At the HSE06 + spin-orbit coupling level, IrGeP in Pmn21 shows a undoped carriers of each sign (300 K) of 1.3e+15 per cm³, a undoped carriers of each sign (600 K) of 4.2e+17 per cm³ and a undoped carriers of each sign (900 K) of 4.8e+18 per cm³.

According to r²SCAN + spin-orbit coupling, Cd4TeSeS2 in I-42m, #121 (remark: The undoped crystal's own electrons and holes change the coefficient by 10 μV/K or more up to 10¹⁸ per cm³ at 900 K, and the second set's often at heavier doping and lower temperature too. Those values hang on the gap, and on giving electrons and holes the same relaxation time. r2SCAN usually makes a gap too narrow. HSE06 gives these bands a gap of 1.44 eV) has a undoped carriers of each sign (600 K) of 8.4e+14 per cm³ and a undoped carriers of each sign (900 K) of 4.9e+16 per cm³.

At the r²SCAN + spin-orbit coupling level, Y3PO3 in C2/m, #12 shows a undoped carriers of each sign (900 K) of 1.4e+16 per cm³.

According to r²SCAN + spin-orbit coupling, Ba2CaSnSe4 in P2/m, #10 has a undoped carriers of each sign (900 K) of 2.9e+15 per cm³.

According to HSE06 + spin-orbit coupling, ZrTi2N4 in Cmcm, #63 has a undoped carriers of each sign (300 K) of 1e+20 per cm³, a undoped carriers of each sign (600 K) of 1.3e+20 per cm³ and a undoped carriers of each sign (900 K) of 1.7e+20 per cm³.

At the r²SCAN + spin-orbit coupling level, Sr3Ga2O6 in I4/mmm, #139 shows a undoped carriers of each sign (900 K) of 1.3e+15 per cm³.

At the r²SCAN + spin-orbit coupling level, Te2Se in P63mc (remark: The undoped crystal's own electrons and holes change the coefficient by 10 μV/K or more up to 10¹⁹ per cm³ at 600 K and up to 10²⁰ at 900 K, and the second set's often at heavier doping and lower temperature too. Those values, of which some even have their sign reversed, hang on the gap, and on giving electrons and holes the same relaxation time. r2SCAN usually makes a gap too narrow. HSE06 gives these bands a gap of 0.41 eV) shows a undoped carriers of each sign (300 K) of 3.3e+16 per cm³, a undoped carriers of each sign (600 K) of 2.6e+18 per cm³ and a undoped carriers of each sign (900 K) of 1.7e+19 per cm³.

At the HSE06 + spin-orbit coupling level, YRh3C in Pm-3m, #221 shows a undoped carriers of each sign (300 K) of 5.4e+20 per cm³, a undoped carriers of each sign (600 K) of 5.6e+20 per cm³ and a undoped carriers of each sign (900 K) of 6e+20 per cm³.

According to HSE06 + spin-orbit coupling, GaGeSb in P-3m1 has a undoped carriers of each sign (300 K) of 4.3e+19 per cm³, a undoped carriers of each sign (600 K) of 5.8e+19 per cm³ and a undoped carriers of each sign (900 K) of 7.7e+19 per cm³.

According to r²SCAN + spin-orbit coupling, AgScCr2O8·2H2O in P-1, #2 (remark: The undoped crystal's own electrons and holes change the coefficient by 10 μV/K or more up to 10¹⁸ per cm³ at 900 K, and the second set's often at heavier doping and lower temperature too. Those values hang on the gap, and on giving electrons and holes the same relaxation time. r2SCAN usually makes a gap too narrow. HSE06 gives these bands a gap of 2.81 eV; The holes are so heavy that they may hop rather than move in bands, which the calculation assumes) has a undoped carriers of each sign (900 K) of 6.8e+16 per cm³.

At the HSE06 + spin-orbit coupling level, CuPt-type In0.5Ga0.5P shows a undoped carriers of each sign (900 K) of 2.3e+15 per cm³.

According to HSE06 + spin-orbit coupling, BaAgSb in P63/mmc, #194 has a undoped carriers of each sign (300 K) of 8.6e+15 per cm³, a undoped carriers of each sign (600 K) of 6.8e+17 per cm³ and a undoped carriers of each sign (900 K) of 4.2e+18 per cm³.